DFT results

[rev-vdW-DF2] transition state for diffusion of H into the Mo/Si-terminated tetragonal MoSi2(110) surface, the weakest-bound atom of a 9.3 H atoms/nm² adlayer (5 per cell), others kept on the surface, between its most stable site within 2.15 Å below the surface and that 2.15–4.3 Å deep: vibrational frequency of H in the fixed host (lower of two modes across the path) = 1580 cm⁻¹, vibrational frequency of H in the fixed host (higher of two modes across the path) = 1817 cm⁻¹
[rev-vdW-DF2] interstitial H in the subsurface of Al-terminated Al3Ta(110), 1.4 H/nm², most stable site at a depth of 2.15–5 Å: vibrational frequency of H in the fixed host (lowest of three modes) = 509 cm⁻¹, vibrational frequency of H in the fixed host (middle of three modes) = 673 cm⁻¹, vibrational frequency of H in the fixed host (highest of three modes) = 1647 cm⁻¹
[rev-vdW-DF2] saddle-point configuration for an inward H hop at the Al-terminated Al3Ti(110) surface, the weakest-bound atom of a 10.0 H atoms/nm² adlayer (7 per cell), others kept on the surface, between its most stable site within 2.15 Å below the surface and that 2.15–5 Å deep: vibrational frequency of H in the fixed host (lower of two modes across the path) = 747 cm⁻¹, vibrational frequency of H in the fixed host (higher of two modes across the path) = 1725 cm⁻¹
[rev-vdW-DF2] subsurface H interstitial in Rh(100), most favorable subsurface site in the 2.15–4.3 Å depth range for the most weakly adsorbed atom at a coverage of 15.5 H atoms per nm² (9 per supercell), the rest left on the surface: vibrational frequency of H in the fixed host (lowest of three modes) = 604 cm⁻¹, vibrational frequency of H in the fixed host (middle of three modes) = 630 cm⁻¹, vibrational frequency of H in the fixed host (highest of three modes) = 638 cm⁻¹